First-principles data

formula & system & theory & remark & result \\
\hline
monoclinic HfO2(001) after amination to coverages of 3.8 nm⁻² bridging NH2 and 3.8 nm⁻² bridging OH & tricarbonyl(trimethylenemethane)ruthenium adsorbed, in-plane cell area 1.06 nm², pressure of the gas 10 Pa & transition-state theory on HSE06-D3(BJ)//r²SCAN+rVV10 & not checked against measurements; a lower, reacted state exists; the slab has a lower form & log10 of the fractional coverage of physisorbed or chemisorbed intact molecules in equilibrium with the gas at 250 °C, not counting reactions -7.1 \\
bare W(110) & Mo(CO)6 adsorbed on a full inhibitor layer of trimethoxy(phenyl)silane (bound by SiPh(OMe)3 → SiC9H13O3* + ½ H2; 1.3 per nm²), less one molecule per cell,, 1.48 nm² cell, gas at 10 Pa & transition-state theory on rev-vdW-DF2//r²SCAN+rVV10 & not checked against measurements; the adsorbed molecule has taken so much charge that it has all but reacted; with estimated vibrations & log10 of the fractional coverage of physisorbed or chemisorbed intact molecules in equilibrium with the gas at 250 °C, not counting reactions 0.0 \\
TiC(100) (clean surface) & tricarbonyl(2,3-dimethylbutadiene)ruthenium adsorbed, in-plane cell area 1.21 nm², pressure of the gas 10 Pa & transition-state theory on rev-vdW-DF2//r²SCAN+rVV10 & not checked against measurements & log10 of the fractional coverage of physisorbed or chemisorbed intact molecules in equilibrium with the gas at 250 °C, not counting reactions -0.9 \\
a-TiO2 (4.1 OH nm⁻²) with adsorbed Mo(C6H6) formed from Mo(C6H6)2 by release of C6H6 & H2 adsorbed, in-plane cell area 1.46 nm², pressure of the gas 10 Pa & transition-state theory on optB88-vdW//r²SCAN+rVV10 & not checked against measurements; one patch of a glass that a learned potential made; the precursor's own reaction is doubtful & log10 of the fractional coverage of physisorbed or chemisorbed intact molecules in equilibrium with the gas at 250 °C, not counting reactions -6.0 \\
distorted cubic TaN(100), bare & trimethoxy(propyl)silane adsorbed, in-plane cell area 1.54 nm², pressure of the gas 10 Pa & transition-state theory on rev-vdW-DF2//r²SCAN+rVV10 & not checked against measurements; a structure isn't fully relaxed; its electronic state is in doubt; the ideal slab's distortion is peculiar to this cell & log10 of the fractional coverage of physisorbed or chemisorbed intact molecules in equilibrium with the gas at 250 °C, not counting reactions 0.0 \\
model SiOCH: methylated a-SiO2, 2.8 Si-CH3 nm⁻², 1.4 OH nm⁻² & trihydrido(trimethylamine)aluminium adsorbed on a full inhibitor layer of (dimethylamino)trimethylsilane (bound by SiMe3(NMe2) + H* → SiC3H9* + C2H7N; 0.7 per nm²), in-plane cell area 1.45 nm², pressure of the gas 10 Pa & transition-state theory on HSE06-D3(BJ)//r²SCAN+rVV10 & not checked against measurements; one patch of a glass that a learned potential made; the slab may have a lower form; with estimated vibrations & log10 of the fractional coverage of physisorbed or chemisorbed intact molecules in equilibrium with the gas at 250 °C, not counting reactions -7.4 \\
bare copper(111) & hydridodimethylaluminium adsorbed on a full inhibitor layer of aniline (bound by aniline → C6H6N* + ½ H2; 5.4 per nm²), less one molecule per cell,, in-plane cell area 1.48 nm², pressure of the gas 10 Pa & transition-state theory on optB88-vdW//r²SCAN+rVV10 & not checked against measurements; with estimated vibrations & log10 of the fractional coverage of physisorbed or chemisorbed intact molecules in equilibrium with the gas at 250 °C, not counting reactions -6.1 \\
bare iridium(111) & tetrakis(dimethylamido)hafnium adsorbed on a full inhibitor layer of (dimethylamino)trimethylsilane (bound by SiMe3(NMe2) → SiC5H14N* + ½ H2; 1.9 per nm²), less one molecule per cell,, in-plane cell area 1.59 nm², pressure of the gas 10 Pa & transition-state theory on rev-vdW-DF2//r²SCAN+rVV10 & not checked against measurements; with estimated vibrations & log10 of the fractional coverage of physisorbed or chemisorbed intact molecules in equilibrium with the gas at 250 °C, not counting reactions 0.0 \\
bare molybdenum(110) & MoCl5 adsorbed on a full inhibitor layer of benzoic acid (bound by PhCOOH → C7H5O2* + ½ H2; 2.0 per nm²), less one molecule per cell,, in-plane cell area 1.54 nm², pressure of the gas 10 Pa & transition-state theory on r²SCAN+rVV10 & not checked against measurements; the adsorbed precursor has a lower state, perhaps behind a barrier; with estimated vibrations & log10 of the fractional coverage of physisorbed or chemisorbed intact molecules in equilibrium with the gas at 400 °C, not counting reactions 0.0 \\
wurtzite CoO(0001) with 5.7 bridging OH per nm² (a model of cobalt's native oxide), carrying the product of RuCp2 → C10H9Ru* + H* (by C-H scission, and then H2O leaves to the gas, taking the surface's OH with it) & H2 adsorbed, in-plane cell area 1.40 nm², pressure of the gas 10 Pa & transition-state theory on rev-vdW-DF2//r²SCAN+rVV10 & not checked against measurements; the precursor's own reaction is doubtful; this method nearly closes the oxide's gap & log10 of the fractional coverage of physisorbed or chemisorbed intact molecules in equilibrium with the gas at 250 °C, not counting reactions -8.1 \\
amorphous MoO3, OH coverage 4.1 nm⁻² (native MoOx model) & MoO2Cl2 adsorbed on a full inhibitor layer of pyridine (bound by pyridine → C5H4N* + H*; 2.0 per nm²), less one molecule per cell,, in-plane cell area 1.46 nm², pressure of the gas 10 Pa & transition-state theory on HSE06-D3(BJ)//r²SCAN+rVV10 & not checked against measurements; a better pose may have been missed; its electronic state is in doubt; one patch of a glass that a learned potential made; with estimated vibrations & log10 of the fractional coverage of physisorbed or chemisorbed intact molecules in equilibrium with the gas at 400 °C, not counting reactions -5.7 \\
bare ruthenium(0001) & RuO4 adsorbed on a full inhibitor layer of octylphosphonic acid (bound by OctPO3H2 → PC8H18O3* + ½ H2; 5.7 per nm²), less one molecule per cell,, in-plane cell area 1.57 nm², pressure of the gas 10 Pa & transition-state theory on rev-vdW-DF2//r²SCAN+rVV10 & not checked against measurements; the adsorbed precursor is ionized, so this holds only at about one per cell; the reference layer relaxed to a lower form; with estimated vibrations & log10 of the fractional coverage of physisorbed or chemisorbed intact molecules in equilibrium with the gas at 250 °C, not counting reactions -0.4 \\
bare cobalt(0001) & HfCl4 adsorbed on a full inhibitor layer of trimethoxy(propyl)silane (bound by Si(nPr)(OMe)3 → SiC6H15O3* + ½ H2; 1.4 per nm²), in-plane cell area 1.47 nm², pressure of the gas 10 Pa & transition-state theory on rev-vdW-DF2//r²SCAN+rVV10 & not checked against measurements; the inhibitors move aside, over an unknown barrier; with estimated vibrations & log10 of the fractional coverage of physisorbed or chemisorbed intact molecules in equilibrium with the gas at 250 °C, not counting reactions 0.0 \\
Si0.5Ge0.5(100)-(2×1), with one H on each dimer atom & B2H6 adsorbed, 1.22 nm² cell, gas at 10 Pa & transition-state theory on HSE06-D3(BJ)//r²SCAN+rVV10 & not checked against measurements; one random arrangement of the alloy & log10 of the fractional coverage of physisorbed or chemisorbed intact molecules in equilibrium with the gas at 250 °C, not counting reactions -8.1 \\
TiN(100) (clean surface) & TiI4 adsorbed on a full inhibitor layer of butanethiol (bound by BuSH → C4H9S* + ½ H2; 5.6 per nm²), less one molecule per cell,, in-plane cell area 1.78 nm², pressure of the gas 10 Pa & transition-state theory on rev-vdW-DF2//r²SCAN+rVV10 & not checked against measurements; the reference layer relaxed to a lower form; with estimated vibrations & log10 of the fractional coverage of physisorbed or chemisorbed intact molecules in equilibrium with the gas at 400 °C, not counting reactions -10.7 \\
Si(100)-(2×1):Cl with one Cl per dimer atom & MoCl5 adsorbed, in-plane cell area 1.18 nm², pressure of the gas 10 Pa & transition-state theory on r²SCAN+rVV10 & not checked against measurements & log10 of the fractional coverage of physisorbed or chemisorbed intact molecules in equilibrium with the gas at 250 °C, not counting reactions -9.6 \\
bare CoSi2(111), ending in a Si-Co-Si trilayer & MoCl5 adsorbed, 1.10 nm² cell, gas at 10 Pa & transition-state theory on optB88-vdW//r²SCAN+rVV10 & not checked against measurements; a lower, reacted state exists & log10 of the fractional coverage of physisorbed or chemisorbed intact molecules in equilibrium with the gas at 250 °C, not counting reactions 0.0 \\
bare rhodium(111) & HfCl4 adsorbed on a full inhibitor layer of (dimethylamino)trimethylsilane (bound by SiMe3(NMe2) → SiC5H14N* + ½ H2; 2.0 per nm²), less one molecule per cell,, in-plane cell area 0.99 nm², pressure of the gas 10 Pa & transition-state theory on r²SCAN+rVV10 & not checked against measurements; r2SCAN+rVV10's magnetism here may be an artefact; with estimated vibrations & log10 of the fractional coverage of physisorbed or chemisorbed intact molecules in equilibrium with the gas at 250 °C, not counting reactions 0.0 \\
a-Si3N4 with an areal density of 4.3 per nm² for NH2 and 4.3 per nm² for NH & (cyclopentadienyl)tris(dimethylamido)hafnium adsorbed, in-plane cell area 1.16 nm², pressure of the gas 10 Pa & transition-state theory on optB88-vdW//r²SCAN+rVV10 & not checked against measurements; a lower, reacted state exists; one patch of a glass that a learned potential made; the slab has a lower form & log10 of the fractional coverage of physisorbed or chemisorbed intact molecules in equilibrium with the gas at 250 °C, not counting reactions -3.9 \\